{"compound": "bare Pd(111)", "system": "surface Pd atom (bonded to 9 Pd, and to W of the adsorbate; 0.1 Å above the adsorbate-free surface's top heavy atom; one of 2 alike) beside the adsorbed product of the step WCl5 → WCl4* + Cl*, coverage 0.95 per nm²", "method": "RPBE ΔSCF on r2SCAN+rVV10 geometries", "remark": "its lab check passed, but had no case like this; the product may have lower forms", "core-level Pd 3d5/2 binding energy (from the Fermi level, calibrated to one measured line) [eV]": 335.00, "core-level Pd 3d5/2 binding-energy shift (relative to the substrate's own line) [eV]": -0.09}